PW6B95-D3(BJ)//ωB97X-D3(BJ) gives the gas-phase reaction between WO2Cl2 and Si2H6 yielding the addition product W(SiH3O)2Cl2 (remark: not checked against measurements; spin-contaminated; strong spin-orbit coupling is left out) an activation enthalpy ΔH‡ at 298 K for the singlet pathway from isolated reactants of 179.3 kJ/mol. ωB97M-V//PBE0-D3(BJ) predicts that the gas-phase reaction Ta(CH3O)5 → Ta(CH3O)3(HCHO) + CH3OH (remark: this method missed its lab check on main-group barriers) has a single-step activation enthalpy at 298 K of 190.7 kJ/mol. ωB97M-V gives the gas-phase reaction CoHI → Co + HI (remark: not checked against measurements; spin-orbit coupling is treated only roughly) a single-step enthalpy barrier at 298 K of 216.4 kJ/mol, a GTS − G_reactants at 298 K and 1 bar, single step of 213 kJ/mol, a GTS − G_reactants at 500 K and 1 bar, single step of 213 kJ/mol, a GTS − G_reactants at 700 K and 1 bar, single step of 213 kJ/mol and an entropy of activation at 298 K and 1 bar (one step) of 10 J/(mol K). r2SCAN-D4//PBE0-D3(BJ) predicts that the gas-phase reaction GeEt4 + H2O → GeEt3(OH) + C2H6 (remark: not checked against measurements; the barrier from the reactants' complex may be much higher) has an enthalpy of activation at 298 K (one step, relative to separated reactants) of 186.9 kJ/mol. ωB97M-V//PBE0-D3(BJ) gives the gas-phase reaction GeCl3(NEt2) → GeHCl3 + EtN=CHMe (remark: not checked against measurements) a single-step enthalpy barrier at 298 K of 273.0 kJ/mol, a GTS − G_reactants at 298 K and 1 bar, single step of 275 kJ/mol, a GTS − G_reactants at 500 K and 1 bar, single step of 276 kJ/mol and a GTS − G_reactants at 700 K and 1 bar, single step of 277 kJ/mol. rev-vdW-DF2//PBE0-D3(BJ) gives the gas-phase reaction AlH2(CH3) → AlH + CH4 (remark: the same calculation in ωB97M-V missed its lab check on main-group barriers) a single-step activation enthalpy at 298 K of 267.7 kJ/mol. ωB97M-V//PBE0-D3(BJ) predicts that the gas-phase reaction ZnMeEt → ZnHMe + C2H4 (remark: not checked against measurements) has a single-step enthalpy barrier at 298 K of 192.9 kJ/mol, a GTS − G_reactants at 298 K and 1 bar, single step of 195 kJ/mol, a GTS − G_reactants at 500 K and 1 bar, single step of 196 kJ/mol and a GTS − G_reactants at 700 K and 1 bar, single step of 197 kJ/mol. PBE0-D3(BJ) predicts that the gas-phase reaction SbH2(OtBu) → SbH + tBuOH (remark: not checked against measurements; the products need a change of spin) has a single-step enthalpy barrier at 298 K of 183.3 kJ/mol and an entropy of activation at 298 K and 1 bar (one step) of 0 J/(mol K).